{"compound": "Ca2SnO4", "space_group": "Pbam", "method": "r2SCAN", "compliance coefficient S11 (0 K) [1/TPa]": 4.77, "compliance coefficient S22 (0 K) [1/TPa]": 7.69, "compliance coefficient S33 (0 K) [1/TPa]": 4.68, "compliance coefficient S12 (0 K) [1/TPa]": -2.16, "compliance coefficient S13 (0 K) [1/TPa]": -0.30, "compliance coefficient S23 (0 K) [1/TPa]": -2.20}
{"compound": "Ca1 Ge2 O5", "space_group": "Pbam", "method": "r2SCAN", "compliance coefficient S11 (0 K) [1/TPa]": 5.78, "compliance coefficient S22 (0 K) [1/TPa]": 3.60, "compliance coefficient S33 (0 K) [1/TPa]": 3.46, "compliance coefficient S12 (0 K) [1/TPa]": -1.45, "compliance coefficient S13 (0 K) [1/TPa]": -0.97, "compliance coefficient S23 (0 K) [1/TPa]": -0.82}
{"compound": "SnGe7Te8", "space_group": "R3m", "method": "r2SCAN+rVV10", "(s11 + s12) at T = 0 K [1/TPa]": 11.0, "compliance coefficient S13 (0 K) [1/TPa]": -5.89, "compliance coefficient S33 (0 K) [1/TPa]": 30.9}
{"compound": "S1 Se1 Zn2", "space_group": "P-4m2", "method": "r2SCAN", "(s11 + s12) at T = 0 K [1/TPa]": 11.5, "compliance coefficient S13 (0 K) [1/TPa]": -6.73, "compliance coefficient S33 (0 K) [1/TPa]": 18.2}
{"compound": "Ge1 Sc2 Se1", "space_group": "R-3m", "method": "r2SCAN", "(s11 + s12) at T = 0 K [1/TPa]": 6.87, "compliance coefficient S13 (0 K) [1/TPa]": -2.51, "compliance coefficient S33 (0 K) [1/TPa]": 9.10}
{"compound": "Ba1 O5 Y2 Zn1", "space_group": "Pnma", "method": "r2SCAN", "compliance coefficient S11 (0 K) [1/TPa]": 5.29, "compliance coefficient S22 (0 K) [1/TPa]": 3.76, "compliance coefficient S33 (0 K) [1/TPa]": 6.06, "compliance coefficient S12 (0 K) [1/TPa]": -0.72, "compliance coefficient S13 (0 K) [1/TPa]": -2.23, "compliance coefficient S23 (0 K) [1/TPa]": -0.88}
{"compound": "Mg1 O8 Zn7", "space_group": "P3m1", "method": "r2SCAN", "(s11 + s12) at T = 0 K [1/TPa]": 4.58, "compliance coefficient S13 (0 K) [1/TPa]": -2.32, "compliance coefficient S33 (0 K) [1/TPa]": 7.12}
{"compound": "O7 Sr1 V3", "space_group": "Pnma", "method": "r2SCAN+U", "compliance coefficient S11 (0 K) [1/TPa]": 59.6, "compliance coefficient S22 (0 K) [1/TPa]": 7.10, "compliance coefficient S33 (0 K) [1/TPa]": 6.59, "compliance coefficient S12 (0 K) [1/TPa]": -11.6, "compliance coefficient S13 (0 K) [1/TPa]": 0.44, "compliance coefficient S23 (0 K) [1/TPa]": -1.14}
{"compound": "Al5 C3 N1", "space_group": "P6_3mc", "method": "r2SCAN", "(s11 + s12) at T = 0 K [1/TPa]": 2.26, "compliance coefficient S13 (0 K) [1/TPa]": -0.35, "compliance coefficient S33 (0 K) [1/TPa]": 2.71}
{"compound": "C1 Nb10 Si6", "space_group": "P-31m", "method": "r2SCAN", "(s11 + s12) at T = 0 K [1/TPa]": 2.15, "compliance coefficient S13 (0 K) [1/TPa]": -0.65, "compliance coefficient S33 (0 K) [1/TPa]": 3.11}
{"compound": "Co1 Ru1", "space_group": "Pmma", "method": "r2SCAN", "compliance coefficient S11 (0 K) [1/TPa]": 2.44, "compliance coefficient S22 (0 K) [1/TPa]": 3.83, "compliance coefficient S33 (0 K) [1/TPa]": 3.15, "compliance coefficient S12 (0 K) [1/TPa]": -0.86, "compliance coefficient S13 (0 K) [1/TPa]": -0.34, "compliance coefficient S23 (0 K) [1/TPa]": -1.44}
{"compound": "α-rhombohedral B", "method": "r2SCAN", "(s11 + s12) at T = 0 K [1/TPa]": 1.83, "compliance coefficient S13 (0 K) [1/TPa]": -0.11, "compliance coefficient S33 (0 K) [1/TPa]": 1.65}
{"compound": "In3 Ru1", "space_group": "P4_2/mnm", "method": "r2SCAN", "(s11 + s12) at T = 0 K [1/TPa]": 6.69, "compliance coefficient S13 (0 K) [1/TPa]": -3.78, "compliance coefficient S33 (0 K) [1/TPa]": 12.6}
{"compound": "Mo2 O7 Y2", "space_group": "I4_1/a", "method": "r2SCAN+U", "(s11 + s12) at T = 0 K [1/TPa]": 2.85, "compliance coefficient S13 (0 K) [1/TPa]": -1.12, "compliance coefficient S33 (0 K) [1/TPa]": 4.05}
{"compound": "AlB2-type TaB2", "space_group": "P6/mmm", "method": "r2SCAN", "(s11 + s12) at T = 0 K [1/TPa]": 1.77, "compliance coefficient S13 (0 K) [1/TPa]": -0.80, "compliance coefficient S33 (0 K) [1/TPa]": 2.93}
{"compound": "O3 Sc1 Y1", "space_group": "Pnma", "method": "r2SCAN", "compliance coefficient S11 (0 K) [1/TPa]": 3.80, "compliance coefficient S22 (0 K) [1/TPa]": 5.93, "compliance coefficient S33 (0 K) [1/TPa]": 4.35, "compliance coefficient S12 (0 K) [1/TPa]": -1.54, "compliance coefficient S13 (0 K) [1/TPa]": -0.98, "compliance coefficient S23 (0 K) [1/TPa]": -1.61}